First-principles data

WC predicts that tetragonal K2PdBr4 [#123] (+1% uniaxial strain along [001]) has an energy relative to the unstrained cell of 0.150 meV/atom and a uniaxial stress, positive in tension of 0.164 GPa. PBEsol gives fluorite-type SnO2 a formation energy of -1.6 eV per atom. Measurements on SnO2 (tetragonal, P42/mnm) find a formation enthalpy of -580.7 kJ/mol (298 K).